Simulation summary

| crystal | system | functional | remark | s-channel spin population in the atom's projector augmented-wave sphere [electrons] | p-orbital spin population in the atom's PAW sphere [electrons] |
|---|---|---|---|---|---|
| reduced-density amorphous InGaZnO<sub>4</sub> (ρ = 5.24 g cm⁻³) | O atom (neighbours Zn at 1.95 Å (which has 3 O), Ga at 1.97 Å (5 O), Zn at 2.02 Å (5 O), In at 2.26 Å (4 O); H at 2.12 Å; 2.12 Å from the defect) at an O vacancy with one H 3.9 Å away (charge 0; as H on metal; the missing O was bonded to 1 In, 2 Ga and 1 Zn; the metals nearest to the vacant site are In at 2.0 Å, Zn at 2.3 Å, Zn at 2.4 Å, In at 2.6 Å and Zn at 3.5 Å) | LAK on r2SCAN geometries | a learned potential made the glass; it may ionize in a larger cell; this form is never the stable one in HSE06 | 0.009 | 0.055 |